Simulation summary

MgCoSnO4 [Imma] | r2SCAN+U | calculated band-gap energy 1.99 eV
ordered LaAs₀.₈P₀.₂ [Immm] | HSE06 | calculated band-gap energy 0.00 eV
ErIn₃Tb₂Te₆ [C2/m] | r2SCAN+rVV10 (remark: 4f levels left out) | calculated band-gap energy 0.00 eV
ordered NiGe₀.₂₅Si₀.₇₅ [Pm] | HSE06 | calculated band-gap energy 0.00 eV
Hf2Co [I4/mcm] | r2SCAN | calculated band-gap energy 0.00 eV [experiment: Hf2Co (E9_3, Fd-3m): band gap = 0 eV (a metal, no gap)]
Cu₃F₉Rh [Cc] | HSE06 | calculated band-gap energy 3.48 eV
Ge₂Se₅Sr₂ [P2₁/c] | HSE06 | calculated band-gap energy 2.15 eV
F₉Fr₃Hg₂K [P3̄m1] | HSE06 | calculated band-gap energy 0.00 eV
Er₂O₄Sr [Pnma] | HSE06 (remark: 4f levels left out) | calculated band-gap energy 5.33 eV
BiAm3Sn4O14 [R-3m] | HSE06 | calculated band-gap energy 2.98 eV
Bi₂MnTe₆Tl₃ [C2/m] | HSE06 | calculated band-gap energy 0.00 eV
Ba12Cl5F19 [P-62m] | HSE06 | calculated band-gap energy 7.45 eV
FeSiW [F4̄3m] | r2SCAN | calculated band-gap energy 0.17 eV
Cl₈FeIn₂ [C2/m] | r2SCAN+U+rVV10 | calculated band-gap energy 2.95 eV
Ac3Ta2N5S2 [I4/mmm] | HSE06 | calculated band-gap energy 1.11 eV
Ag₃F₆Zn [P2₁/c] | HSE06 | calculated band-gap energy 1.65 eV
CsPuVI6 [P312] | HSE06 | calculated band-gap energy 2.56 eV
Cl₈Li₂PbSn [P1̄] | HSE06 | calculated band-gap energy 3.51 eV
IrLa₆Pt₂Rh [R3] | r2SCAN | calculated band-gap energy 0.00 eV
NiPdTe6 [R-3] | r2SCAN+rVV10 | calculated band-gap energy 0.00 eV
Sc8CTe3S3 [R-3m] | HSE06 | calculated band-gap energy 0.00 eV
Ni₂Pd [Pnma] | HSE06 | calculated band-gap energy 0.00 eV
Tl3TeF [Pm-3m] | HSE06 | calculated band-gap energy 0.38 eV
Rb3Y(BO3)2 [P-3m1] | r2SCAN | calculated band-gap energy 3.30 eV
C16H4N4Cl4 [P-1] | HSE06 | calculated band-gap energy 2.25 eV
BiMgO₅Ti [P2₁/c] | HSE06 | calculated band-gap energy 0.00 eV
Cl₆CuScTl [C2] | r2SCAN+rVV10 | calculated band-gap energy 1.04 eV
YCuSnSe3 [P21/m] | HSE06 | calculated band-gap energy 1.85 eV
CsTlPuO4 [Imma] | HSE06 | calculated band-gap energy 2.38 eV
Br₆CdPdRb [C2] | HSE06 | calculated band-gap energy 1.62 eV
C₃₄H₂₀F₄O₂ [P1̄] | r2SCAN+rVV10 | calculated band-gap energy 1.16 eV
C₁₀H₁₄ClN₅O₄ [P2₁/m] | HSE06 | calculated band-gap energy 3.93 eV